Q: What does r2SCAN+rVV10 give for an unsupported (100) nanosheet comprising 8 cationic layers of t-ZrO2 (P42/nmc) (indexed on a 3.6 × 3.6 × 5.2 Å cell, with 1 H2O taken up on each face per 37 Å² cell) (remark: not checked against measurements; it may have no barrier to the lower form; only metastable)?
A: The spacing between cation layers 1 and 2 (counted from the surface, mean of both faces) is 1.443 Å, the spacing between cation layers 2 and 3 (counted from the surface, mean of both faces) is 2.067 Å, the spacing between cation layers 3 and 4 (counted from the surface, mean of both faces) is 1.629 Å and the spacing between cation layers 4 and 5 (counted from the surface, mean of both faces) is 1.963 Å.

Task: estimate the r2SCAN+rVV10 result for a substrate-free Hf0.5Zr0.5O2 film with a thickness of 8 cation layers, cut parallel to the (110) plane of the polar Pca21 crystal (polar axis c, Hf and Zr in alternate planes, with 1 NH3 taken up on each face per 37 Å² cell) (remark: not checked against measurements).
Answer: spacing between cation layers 1 and 2 (counted from the surface, mean of both faces) 1.462 Å, spacing between cation layers 2 and 3 (counted from the surface, mean of both faces) 2.123 Å, spacing between cation layers 3 and 4 (counted from the surface, mean of both faces) 1.546 Å and spacing between cation layers 4 and 5 (counted from the surface, mean of both faces) 2.079 Å

Q: What does r2SCAN+rVV10 give for a substrate-free HfO2 film with a thickness of 5 cation layers, cut parallel to the (111) plane of the polar Pca21 crystal (polar axis c, with 2 H2O taken up on each face per 45 Å² cell) (remark: not checked against measurements)?
A: The spacing between cation layers 1 and 2 (counted from the polarization's positive face) is 3.003 Å, the spacing between cation layers 2 and 3 (counted from the polarization's positive face) is 2.967 Å, the spacing between cation layers 3 and 4 (counted from the polarization's positive face) is 2.965 Å and the spacing between cation layers 4 and 5 (counted from the polarization's positive face) is 2.966 Å.